First-principles data

β-Si3N4 (space group P63/m), (0001) surface, 7.3 Å film
functional: HSE06 hybrid DFT
CBM depth below vacuum: 3.4 eV
lab value: Si3N4 (amorphous): electron affinity 2.1 eV

B2 N1 P1 (space group P3m1), (11-20) surface, 8.6 Å thick film
functional: r2SCAN meta-GGA
CBM depth below vacuum: 3.7 eV

ferruccite (NaBF4) (space group Cmcm), (001) surface, 3.5 Å thick film
functional: HSE06@PBE
CBM depth below vacuum: 1.3 eV

Pt3 S1 Se4 Te1, two-dimensional (2D) nanosheet
functional: WC
remark: doubtful
CBM depth below vacuum: 4.6 eV

In2Ga2PAs3 (space group R3m), (11-20) surface, 6.1 Å film
functional: r2SCAN meta-GGA
CBM depth below vacuum: 4.7 eV

elpasolite-type Cs2AgInF6, (110) surface, 9.6 Å thick film
functional: GGA-PBEsol
CBM depth below vacuum: 3.9 eV

HfTiO4 (hafnium titanium oxide) (space group P2_12_12), (010) surface, 10.1 Å thick film
functional: HSE06 hybrid DFT
CBM depth below vacuum: 3.4 eV

Hf3ZrSe8 (space group P2/m), sheet, 1 layer
functional: HSE06@PBE
CBM depth below vacuum: 4.7 eV

pyrite PtP2, (001) surface, 11.4 Å thick film
functional: GGA-PBEsol
CBM depth below vacuum: 5.2 eV

S1 Se1 Zn2 (space group R3m), (11-20) surface, 3.9 Å thick film
functional: DFT-LDA
CBM depth below vacuum: 3.3 eV

CdTe (cadmium telluride), slab cut parallel to the (110) plane, around 12 Å in thickness
functional: PBEsol+D3(BJ)
CBM depth below vacuum: 4.1 eV

LaYO3 (lanthanum yttrium oxide) (space group P3m1), (11-20) surface, 5.7 Å thick film
functional: GGA-PBEsol
CBM depth below vacuum: 1.3 eV

beta-Ge3N4 (space group P6_3/m), (0001) surface, 6.2 Å thick film
functional: PBEsol+D3
CBM depth below vacuum: 4.9 eV

AlTaO4 (aluminum tantalum oxide) (space group C2/m), (100) surface, 5.8 Å thick film
functional: HSE06@PBE
CBM depth below vacuum: 2.5 eV

SrZnNF (space group P4/nmm), (100) surface, 5.5 Å film
functional: r2SCAN meta-GGA
CBM depth below vacuum: 2.5 eV

2H-WTe2, two-dimensional (2D) nanosheet, number of layers: 2
functional: optB88-vdW
CBM depth below vacuum: 3.9 eV

Cs2S3 (cesium sulfide) (space group Cmc2_1), (100) surface, 11.4 Å thick film
functional: GGA-PBEsol
CBM depth below vacuum: 2.8 eV

GeSSe, sheet
functional: DFT-LDA
remark: doubtful
CBM depth below vacuum: 6.2 eV

Al1 As1 Ga2 Sb2 (space group Imm2), (010) surface, 8.6 Å thick film
functional: PBE+D3(BJ)
CBM depth below vacuum: 3.9 eV

Li1 N1 O1 Si1 (space group Pca2_1), (100) surface, 5.2 Å thick film
functional: rev-vdW-DF2
CBM depth below vacuum: 2.7 eV

3R-MoSe2 (space group R3m), sheet, 2 layers
functional: rev-vdW-DF2
remark: doubtful
CBM depth below vacuum: 4.0 eV

GeMg2Se3 (space group P-3m1), (11-20) surface, 3.9 Å film
functional: rev-vdW-DF2
CBM depth below vacuum: 3.8 eV

t-ZrO2, (100) surface, 9.0 Å thick film
functional: DFT-LDA
CBM depth below vacuum: 2.5 eV
lab value: ZrO2 (phase not stated): electron affinity 2.5 eV

Ge2 Pb1 Si1 (space group Pmn2_1), (100) surface, 8.4 Å thick film
functional: GGA-PBEsol
CBM depth below vacuum: 4.5 eV